Calculated properties

Mg4CoIn7Sn4As16 (space group I-4) by HSE → calculated E$_{gap}$ 0.0 eV
La$_2$InTe (space group Cmcm, no. 63), neutral point defect V$_{\mathrm{In}}$, In-rich by r2SCAN+rVV10 → E$_{form}$ 2.4 eV
LaSb$_3$O$_9$ (space group Cmcm, no. 63) by PBE0 → E$_g$ (PBE0) 4.25 eV
SrCrHO$_2$ (space group P4/mmm, no. 123) by r²SCAN → modulus of elasticity in shear 104 GPa, E-modulus 251 GPa